compound, symmetry, theory, result
cubic radium gadolinium niobium oxide Ra2GdNbO6, No. 225, HSE06 hybrid DFT, theoretical direct band gap 4.43 eV; theoretical band gap with SOC 4.35 eV
Tl2RuCl4F2, C2/m, HSE06 hybrid DFT, theoretical direct band gap 1.92 eV
trigonal W3Te2Se2S2, No. 156, HSE06 hybrid DFT, theoretical direct band gap 0.26 eV; theoretical band gap with SOC 0.00 eV
monoclinic silver zinc palladium fluoride AgZnPdF6, No. 15, HSE06 hybrid DFT, theoretical direct band gap 1.81 eV
CsCuMgS2, Cmme, r²SCAN+rVV10, theoretical direct band gap 2.32 eV
MgInAlO4, P4122, r2SCAN meta-GGA, theoretical direct band gap 3.14 eV
triclinic lanthanum cobalt rhenium oxide La5CoRe3O16, No. 2, HSE06 hybrid DFT, theoretical direct band gap 1.48 eV
triclinic (H3O)Br·2H2O, No. 1, HSE06 hybrid DFT, theoretical direct band gap 5.34 eV; theoretical band gap with SOC 5.28 eV
C7H7ClO2S, P21/c, HSE06 hybrid DFT, theoretical direct band gap 4.81 eV; theoretical band gap with SOC 4.81 eV
C18H20Cl6N2O2Pt, P-1, HSE06 hybrid DFT, theoretical direct band gap 3.38 eV; theoretical band gap with SOC 3.38 eV; theoretical direct band gap with SOC 3.42 eV
tetragonal Cd5OS4, No. 119, HSE06 hybrid DFT, theoretical direct band gap 1.74 eV; theoretical band gap with SOC 1.73 eV
rhombohedral bismuth nickel iron oxide BiNi2FeO6, No. 146, HSE06 hybrid DFT, theoretical direct band gap 1.88 eV; theoretical band gap with SOC 1.81 eV
monoclinic cesium rubidium indium chloride CsRbInCl3, No. 12, HSE06 hybrid DFT, theoretical direct band gap 2.55 eV; theoretical band gap with SOC 2.04 eV
monoclinic sodium cerium oxide Na5CeO5, No. 12, HSE06 hybrid DFT, theoretical direct band gap 0.48 eV
hexagonal vanadium selenide VSe2, No. 187, HSE06 hybrid DFT, theoretical direct band gap 0.83 eV
Na5CuF8, Cmmm, HSE06 hybrid DFT, theoretical direct band gap 3.99 eV
monoclinic RbAm2SbS8, No. 8, HSE06 hybrid DFT, theoretical direct band gap 0.31 eV
monoclinic (H3O)UO2(HSeO3)(SeO4), No. 14, HSE06 hybrid DFT, theoretical direct band gap 4.47 eV; theoretical band gap with SOC 4.20 eV; theoretical direct band gap with SOC 4.20 eV
triclinic UI2Br4, No. 2, r²SCAN+rVV10, theoretical direct band gap 0.71 eV; theoretical band gap with SOC 0.47 eV
NH4AlCl4, I41/a, r²SCAN+rVV10, theoretical direct band gap 5.92 eV
K2NaFeCl6, Fm-3m, HSE06 hybrid DFT, theoretical direct band gap 3.05 eV
rhombohedral rubidium thallium scandium bromide Rb2TlScBr6, No. 148, HSE06 hybrid DFT, theoretical direct band gap 4.01 eV; theoretical band gap with SOC 3.83 eV; theoretical direct band gap with SOC 3.87 eV
monoclinic Ba4Mg(CN2)4F2, No. 14, HSE06 hybrid DFT, theoretical direct band gap 4.98 eV; theoretical band gap with SOC 4.96 eV
tetragonal potassium gold fluoride KAuF4, No. 140, HSE06 hybrid DFT, theoretical direct band gap 4.61 eV; theoretical band gap with SOC 4.53 eV; theoretical direct band gap with SOC 4.53 eV